Al<sub>3</sub>Sc (L12, Cu3Au structure type), Σ5 (310)[001] symmetric tilt GB, W on Sc site, one solute atom per 1.06 nm²; DFT (PBEsol) (remark: not checked against measurements); ΔE<sub>seg</sub> for the lowest-energy segregation site, bulk Al<sub>3</sub>Sc substitutional reference (negative = attractive): -0.74 eV